Simulation summary

Ni2CuIn(100) surface in I-4m2, No. 119, 9.3 Å film | r²SCAN | surface energy γ: 1.66 J/m2